At the optB88-vdW level, RbF2 in I4/mmm shows a density of states N(E) averaged over approximately EF ± 0.4 eV of 0.880 states/eV per atom.
At the hybrid DFT (HSE06) level, the (100) facet of tristrontium diarsenide (Sr3As2) in Immm (13.7 Å thin film) (remark: doubtful: it includes the strain energy of another functional's geometry) shows a surface energy σ of 0.75 J/m^2.
According to hybrid DFT (HSE06), a TlSe-type thallium indium telluride(101) slab (8.1 Å thin film) has an electron affinity of 3.72 eV.
According to r2SCAN+rVV10, Ti at the Nb position (TiNb) (site 2 of 2) in MnNb2S4Se2 in P3m1 (sublattice concentration 1/8) (remark: not the ground state) has a density of states N(E) averaged over approximately EF ± 0.4 eV of 0.370 states/eV per atom, a spin polarisation of the electronic states near the Fermi level of 41.26 %, a net spin magnetic moment per cell of 11.71 Bohr magnetons and a largest local magnetic moment (spin contribution) of 3.385 Bohr magnetons.
At the DFT (r2SCAN) level, a CoNi2B(110) slab in Cmcm (7.8 Å thin film) shows a density of states N(E) averaged over approximately EF ± 0.2 eV of 0.652 states/eV per atom, a spin polarisation of the electronic states near the Fermi level of -40.30 % and a largest local magnetic moment (spin contribution) of 1.924 Bohr magnetons.
At the r2SCAN+SOC level, a neutral Si vacancy (next to 8 Mo and 2 Ta) in TaMo4Si3 in C2/c (32-atom cell, from the pure elements) (remark: doubtful: it includes the strain energy of another functional's geometry) shows a ΔEf of 3.10 eV.
At the BEEF-vdW level, In2Al4P5As in P3m1 shows an E_form of -0.44 eV/atom.
At the DFT (PBEsol) level, K6ZnCdH10 in I-42m shows a CBM effective mass of 0.59 m0.